Simulation summary

Calculations on Cs2KInF6:Cr3+ (2 GPa) with VASP and PySCF (embedded CASSCF) yield a ²E_g energy level of 2.445 eV, a Stokes shift of the ⁴T_2 band of 0.328 eV and an emission photon energy of 1.417 eV. Calculations on La2TeI2 (R-3m) with vdW-DF-cx yield a ΔEf of -1.52 eV per atom.